DFT results

clean RuO2(110) surface with an adsorbed Au_6 cluster, energetically best arrangement flat on the substrate by PBEsol (remark: the slab's magnetism may be an artefact) -> min. d(Au–Au), intracluster 2.55 Å, nearest-neighbor distance to a surface O atom 2.15 Å, overall charge state of the cluster from Bader charge analysis 1.01 e, cluster-projected net spin moment, Hirshfeld scheme 0.0 μ_B, metal–support adhesion energy of the whole cluster, with the free cluster held in its adsorbed shape (positive if bound) 6.39 eV